Computed values

Compound  Case  Theory  Remark  out-of-plane polar cation–anion displacement in cation layer 1 [angstrom]  out-of-plane polar cation–anion displacement in cation layer 2 [angstrom]  out-of-plane polar cation–anion displacement in cation layer 3 [angstrom]  out-of-plane polar cation–anion displacement in cation layer 4 [angstrom]  out-of-plane polar cation–anion displacement in cation layer 5 [angstrom]  out-of-plane polar cation–anion displacement in cation layer 6 [angstrom]
a shorted capacitor of wurtzite AlN (0001) between Ru(0001) electrodes  8 cation planes thick, hcp Ru strained to fit the film, abrupt single-domain model, with 1/3 H added for each outermost cation at its top interface, polarized toward the top interface, planes counted from the interface that the polarization points away from  r²SCAN+rVV10  not checked against measurements  0.57  0.59  0.59  0.59  0.59  0.59
parallel-plate capacitor of wurtzite-type Al0.67Sc0.33N(0001) with both Pt(111) plates grounded  8 cation planes thick, ordered alloy with zigzag chains of the rarer cation, fcc Pt strained to fit the film, abrupt single-domain model, polarized from bottom to top, with one N vacancy in the outermost layer at the top interface, one per 55 Å², neutral cell, planes counted from the interface that the polarization points away from  r²SCAN+rVV10  not checked against measurements  0.41  0.48  0.48  0.48  0.47  0.47
(001)-oriented ferroelectric PbTiO3 film (P4mm) sandwiched between short-circuited VN(001) electrodes  16 cation planes thick, ending in TiO2 below and PbO above, rock-salt VN strained to fit the film, abrupt single-domain model, polarized toward the top interface, planes counted from the interface that the polarization points away from  r²SCAN+rVV10  not checked against measurements; the electrode is strained by up to 5.3%  0.36  0.45  0.34  0.47  0.34  0.47